Simulation summary

r2SCAN gives Sc8Ge3PSe4 [R-3m] an electrons per atom (filled shells, Sc 3d) of 1.8, a band centre from the Fermi level (filled shells, Sc 3d) of -2.73 eV, an electrons per atom (filled shells, Ge 4s) of 1.4, a band centre from the Fermi level (filled shells, Ge 4s) of -8.49 eV, an electrons per atom (filled shells, Ge 4p) of 3.4 and a band centre from the Fermi level (filled shells, Ge 4p) of -1.96 eV. r2SCAN gives tetragonal Nb4FeSi [P4/mcc] an electrons per atom (filled shells, Nb 4d) of 4.3, a band centre from the Fermi level (filled shells, Nb 4d) of -2.04 eV, an electrons per atom (filled shells, Fe 3d) of 6.7, a band centre from the Fermi level (filled shells, Fe 3d) of -2.48 eV, an electrons per atom (filled shells, Si 3p) of 2.9 and a band centre from the Fermi level (filled shells, Si 3p) of -3.77 eV. r2SCAN+rVV10 gives Sn4GeSe6 [Cc] an electrons per atom (filled shells, Se 4p) of 4.5 and a band centre from the valence band top (filled shells, Se 4p) of -2.98 eV. r2SCAN gives monoclinic Ga2SeS2 [Cc] an electrons per atom (filled shells, Ga 4s) of 1.0, a band centre from the valence band top (filled shells, Ga 4s) of -7.97 eV, an electrons per atom (filled shells, Ga 4p) of 1.7, an electrons per atom (filled shells, Se 4p) of 4.5, a band centre from the valence band top (filled shells, Se 4p) of -2.18 eV and an electrons per atom (filled shells, S 3p) of 4.5. r2SCAN+rVV10 predicts that Rb2CaGeBr6 [Fm-3m] has an electrons per atom (filled shells, Rb 4p) of 6.0, a band centre from the valence band top (filled shells, Rb 4p) of -10.18 eV, an electrons per atom (filled shells, Ge 4s) of 2.0, a band centre from the valence band top (filled shells, Ge 4s) of -5.69 eV, an electrons per atom (filled shells, Ge 4p) of 1.6 and an electrons per atom (filled shells, Br 4p) of 5.6. r2SCAN gives Rh4AgZn5 [P4/mmm] an electrons per atom (filled shells, Rh 4d) of 8.7, a band centre from the Fermi level (filled shells, Rh 4d) of -2.04 eV, an electrons per atom (filled shells, Ag 4d) of 9.9, a band centre from the Fermi level (filled shells, Ag 4d) of -5.46 eV, an electrons per atom (filled shells, Zn 3d) of 10 and a band centre from the Fermi level (filled shells, Zn 3d) of -6.96 eV. r2SCAN predicts that hexagonal Mg2PdSn [P63/mmc] has an electrons per atom (filled shells, Pd 4d) of 9.5, a band centre from the Fermi level (filled shells, Pd 4d) of -4.03 eV, an electrons per atom (filled shells, Sn 5s) of 1.6, a band centre from the Fermi level (filled shells, Sn 5s) of -8.13 eV, an electrons per atom (filled shells, Sn 5p) of 3.6 and a band centre from the Fermi level (filled shells, Sn 5p) of -3.31 eV. r2SCAN+rVV10 gives monoclinic Pb6PoS5 [C2/m] an electrons per atom (filled shells, Pb 6s) of 1.9, a band centre from the valence band top (filled shells, Pb 6s) of -7.61 eV, an electrons per atom (filled shells, Pb 6p) of 1.6, an electrons per atom (filled shells, Po 6p) of 4.3, a band centre from the valence band top (filled shells, Po 6p) of -2.11 eV and an electrons per atom (filled shells, S 3p) of 4.7. r2SCAN gives Sc3CoIr2Sn3 [P-62m] an electrons per atom (filled shells, Sc 3d) of 1.9, a band centre from the Fermi level (filled shells, Sc 3d) of -2.22 eV, an electrons per atom (filled shells, Co 3d) of 8.0, a band centre from the Fermi level (filled shells, Co 3d) of -1.79 eV, an electrons per atom (filled shells, Ir 5d) of 8.1 and a band centre from the Fermi level (filled shells, Ir 5d) of -2.56 eV. r2SCAN+rVV10 predicts that triclinic C11H17ClO3Pd [P-1] has an electrons per atom (filled shells, Pd 4d) of 8.8, a band centre from the valence band top (filled shells, Pd 4d) of -1.57 eV, an electrons per atom (filled shells, H 1s) of 0.7, a band centre from the valence band top (filled shells, H 1s) of -5.28 eV, an electrons per atom (filled shells, C 2p) of 2.9 and a band centre from the valence band top (filled shells, C 2p) of -4.70 eV. r2SCAN+U gives rhombohedral Ag2NiNpO6 [R-3] an electrons per atom (filled shells, Ag 4d) of 9.7, a band centre from the Fermi level (filled shells, Ag 4d) of -2.05 eV, an electrons per atom (filled shells, Ni 3d) of 8.1, a band centre from the Fermi level (filled shells, Ni 3d) of -3.03 eV, an electrons per atom (filled shells, Np 6d) of 1.8 and a band centre from the Fermi level (filled shells, Np 6d) of -4.29 eV. r2SCAN gives orthorhombic Cm4Rh3Cu [Pmm2] an electrons per atom (filled shells, Cm 6d) of 2.1, a band centre from the Fermi level (filled shells, Cm 6d) of -2.41 eV, an electrons per atom (filled shells, Cm 5f) of 7.1, a band centre from the Fermi level (filled shells, Cm 5f) of -3.35 eV, an electrons per atom (filled shells, Rh 4d) of 8.4 and a band centre from the Fermi level (filled shells, Rh 4d) of -2.40 eV. r2SCAN predicts that Eu2Sc2Ge2O [I4/mmm] has an electrons per atom (filled shells, Ge 4s) of 1.3, a band centre from the Fermi level (filled shells, Ge 4s) of -8.35 eV, an electrons per atom (filled shells, Ge 4p) of 3.3, a band centre from the Fermi level (filled shells, Ge 4p) of -2.01 eV, an electrons per atom (filled shells, O 2p) of 4.9 and a band centre from the Fermi level (filled shells, O 2p) of -6.19 eV. r2SCAN gives rhombohedral NiAgSn6 [R-3] an electrons per atom (filled shells, Ni 3d) of 8.9, a band centre from the Fermi level (filled shells, Ni 3d) of -2.23 eV, an electrons per atom (filled shells, Ag 4d) of 9.8, a band centre from the Fermi level (filled shells, Ag 4d) of -5.13 eV, an electrons per atom (filled shells, Sn 5s) of 1.6 and a band centre from the Fermi level (filled shells, Sn 5s) of -6.88 eV. r2SCAN+rVV10 predicts that monoclinic SbSe6IF6 [P2/c] has an electrons per atom (filled shells, Sb 5s) of 0.6, a band centre from the valence band top (filled shells, Sb 5s) of -9.57 eV, an electrons per atom (filled shells, Sb 5p) of 0.8, a band centre from the valence band top (filled shells, Sb 5p) of -6.44 eV, an electrons per atom (filled shells, Se 4p) of 3.8 and a band centre from the valence band top (filled shells, Se 4p) of -2.67 eV. r2SCAN+rVV10 predicts that monoclinic NaSrAuSe2 [P2/c] has an electrons per atom (filled shells, Au 5d) of 9.6, a band centre from the valence band top (filled shells, Au 5d) of -3.31 eV, an electrons per atom (filled shells, Se 4p) of 5.2 and a band centre from the valence band top (filled shells, Se 4p) of -1.81 eV. r2SCAN predicts that LaMgPd4 [F-43m] has an electrons per atom (filled shells, La 5d) of 2.4, a band centre from the Fermi level (filled shells, La 5d) of -2.44 eV, an electrons per atom (filled shells, La 4f) of 0.2, a band centre from the Fermi level (filled shells, La 4f) of -2.16 eV, an electrons per atom (filled shells, Pd 4d) of 9.3 and a band centre from the Fermi level (filled shells, Pd 4d) of -2.73 eV. r2SCAN+rVV10 predicts that CrTa4Te4 [Pbam] has an electrons per atom (filled shells, Cr 3d) of 5.1, a band centre from the Fermi level (filled shells, Cr 3d) of -2.41 eV, an electrons per atom (filled shells, Ta 5d) of 4.0, a band centre from the Fermi level (filled shells, Ta 5d) of -2.72 eV, an electrons per atom (filled shells, Te 5s) of 1.8 and a band centre from the Fermi level (filled shells, Te 5s) of -11.64 eV. r2SCAN predicts that monoclinic SrTe3O8 [C2/c] has an electrons per atom (filled shells, Te 5s) of 1.2, a band centre from the valence band top (filled shells, Te 5s) of -8.66 eV, an electrons per atom (filled shells, Te 5p) of 1.7, a band centre from the valence band top (filled shells, Te 5p) of -4.66 eV, an electrons per atom (filled shells, O 2p) of 5.0 and a band centre from the valence band top (filled shells, O 2p) of -2.56 eV. r2SCAN predicts that orthorhombic Sr2NiAg [Amm2] has an electrons per atom (filled shells, Ni 3d) of 9.2, a band centre from the Fermi level (filled shells, Ni 3d) of -1.00 eV, an electrons per atom (filled shells, Ag 4d) of 9.9 and a band centre from the Fermi level (filled shells, Ag 4d) of -5.16 eV. r2SCAN gives tetragonal Ca3In12Ga [P4/mmm] an electrons per atom (filled shells, Ga 4p) of 1.7 and a band centre from the Fermi level (filled shells, Ga 4p) of -3.74 eV. r2SCAN gives Pd6In2As [P-62m] an electrons per atom (filled shells, Pd 4d) of 9.3, a band centre from the Fermi level (filled shells, Pd 4d) of -2.79 eV, an electrons per atom (filled shells, In 5s) of 1.1, a band centre from the Fermi level (filled shells, In 5s) of -6.11 eV, an electrons per atom (filled shells, In 5p) of 2.0 and a band centre from the Fermi level (filled shells, In 5p) of -3.22 eV. r2SCAN predicts that orthorhombic Mg7Ag2Au2 [Imm2] has an electrons per atom (filled shells, Ag 4d) of 9.9, a band centre from the Fermi level (filled shells, Ag 4d) of -5.42 eV, an electrons per atom (filled shells, Au 5d) of 9.8 and a band centre from the Fermi level (filled shells, Au 5d) of -5.22 eV. r2SCAN gives cubic NiAl12 [Im-3] an electrons per atom (filled shells, Ni 3d) of 8.9, a band centre from the Fermi level (filled shells, Ni 3d) of -2.78 eV, an electrons per atom (filled shells, Al 3p) of 2.1 and a band centre from the Fermi level (filled shells, Al 3p) of -4.44 eV.